DFT results

Cd8Te3Se4S in Cm | PBEsol | average electron effective mass: 0.05 m₀
Cd4S2TeSe in I-4 | vdW-DF3-opt2 | average electron effective mass: 0.06 m₀
Mg2CdHgSeTe3 in Pm | PBEsol | average electron effective mass: 0.11 m₀
Sc2O2ClBr in Pmm2, 2D sheet, 1 layer thick | N12 | average electron effective mass: 1.23 m₀
NaSr3Sb2H in Immm | PBEsol | average electron effective mass: 0.67 m₀
RaCa2As2 in P-3m1 | r2SCAN | average electron effective mass: 0.58 m₀
BeCdHgS3 in P3m1 | LDA | average electron effective mass: 0.11 m₀
SrThBr6 in Pmma | HISS | average electron effective mass: 1.31 m₀
ordered InSe0.75S0.25 in P1 | rev-vdW-DF2 | average electron effective mass: 0.23 m₀
MgS in Cm | r2SCAN+rVV10 | average electron effective mass: 0.27 m₀
Ti4Co3IrAs4 in P-43m | r2SCAN+rVV10 | average electron effective mass: 2.01 m₀
LiCu2TaSe4 in P-42m | PBEsol | average electron effective mass: 0.93 m₀
Bi3GaS3TeSe2 in Pm | rev-vdW-DF2 | average electron effective mass: 0.31 m₀
Cs2AgCoI4Cl2 in C2/m | HSE06 (remark: doubtful) | average electron effective mass: 1.54 m₀
Al2B4As3PSb2 in Cm | PBEsol (remark: doubtful) | average electron effective mass: 0.32 m₀
scrutinyite-type tin dioxide | r2SCAN | average electron effective mass: 0.21 m₀; vs lab value: SnO2 (rutile, P42/mnm): electron mass 0.24 m_e
Ca2Pb2TeS3 in I4/mmm | r2SCAN | average electron effective mass: 0.19 m₀
BiSbTe3 in Pmn21, 2D sheet, 1 layer thick | HISS | average electron effective mass: 0.13 m₀
KRbCd2Ir2Cl12 in C2 | r2SCAN (remark: doubtful) | average electron effective mass: 4.23 m₀
Sn6B3O9Br2Cl in R3 | MGGAC | average electron effective mass: 0.83 m₀
Pt4Ag2Se3S3 in P3m1 | HSE06 | average electron effective mass: 0.24 m₀
CaSn2Te3 in Immm | r2SCAN | average electron effective mass: 0.13 m₀
Ga3Al2As3Sb2 in Cm | PBEsol | average electron effective mass: 0.05 m₀
Hf2S3Se in Pm, sheet, 2 layers | optB88-vdW (remark: doubtful) | average electron effective mass: 0.43 m₀